First-principles data

formula; theory; remark; reaction energy of formation from gaseous CH4 and gaseous H2 [eV]
CH3CH2CH2CH2 adsorbed on Mo(110); RPBE//rev-vdW-DF2; the same calculation in rev-vdW-DF2 missed its lab check; 2.91